Formula  System  Method  Remark  net atomic charge on the attacked Hf (Bader) [e]  QTAIM charge of the leaving O atom [e]
vitreous HfSiO4  reaction Hf-O + CH3OH → Hf-OCH3 + H-O of one molecule with one Hf-O bond, at one 2.11 Å bond picked as typical, with the attacked Hf bonded to 6 O, and the leaving O to 1 Si and 2 Hf at angles of 92° and 135° to the bond, before the molecule comes  r2SCAN+rVV10  a learned potential made the glass  2.69  -1.49